First-principles data

When one N2 molecule in amorphous GeS2 (at one cell's bottleneck, centred 2.48 Å from the nearest atom of the undisturbed glass, closest contact N to S 2.76 Å) is calculated with r²SCAN+rVV10 (remark: a learned potential made the glass; one of the path's saddles is unconfirmed, so the barrier may be too low), the site-to-site jump distance across the barrier is 1.6 Å, the max. net displacement of a matrix atom in the diffusion jump is 0.8 Å, the diffusion barrier of that individual hop from its less stable site, with coarser settings is 0.01 eV and the hopping barrier for that one jump from its deeper minimum, using coarser settings is 0.11 eV.
When one He atom in B-doped silica glass with B/Si = 4/15 (simulated as Si₃₀B₈O₇₂) (at one cell's bottleneck, in a ring of 8 Si and 8 O atoms, centred 2.14 Å from the nearest atom of the undisturbed glass, closest contact He to O 2.36 Å) is calculated with r²SCAN+rVV10 (remark: the glass is a bond-switching model), the site-to-site jump distance across the barrier is 6.0 Å, the max. net displacement of a matrix atom in the diffusion jump is 0.1 Å, the diffusion barrier of that individual hop from its less stable site, with coarser settings is 0.21 eV and the hopping barrier for that one jump from its deeper minimum, using coarser settings is 0.25 eV.
We ran r²SCAN+rVV10 on one N2 molecule in Zr₂Al₂O₇ with an amorphous structure (at one cell's bottleneck, in a ring of 3 Al, 2 Zr and 5 O atoms, centred 1.45 Å from the nearest atom of the undisturbed glass, closest contact N to O 2.20 Å) (remark: a learned potential made the glass; bonds of the glass change; for the intact gas, which may also react with the glass; a lower path may be missing) and found that its site-to-site jump distance across the barrier is 3.6 Å, its max. net displacement of a matrix atom in the diffusion jump is 1.7 Å, its diffusion barrier of that individual hop from its less stable site, with coarser settings is 0.35 eV and its hopping barrier for that one jump from its deeper minimum, using coarser settings is 3.19 eV.
When one H2O molecule in GeO₂ with an amorphous structure (at one cell's bottleneck, centred 2.01 Å from the nearest atom of the undisturbed glass, closest contact H to O 1.93 Å) is calculated with r²SCAN+rVV10 (remark: a learned potential made the glass; one of the path's saddles is unconfirmed, so the barrier may be too low; a lower path may be missing), the site-to-site jump distance across the barrier is 0.8 Å, the max. net displacement of a matrix atom in the diffusion jump is 0.3 Å, the diffusion barrier of that individual hop from its less stable site, with coarser settings is 0.07 eV and the hopping barrier for that one jump from its deeper minimum, using coarser settings is 0.18 eV.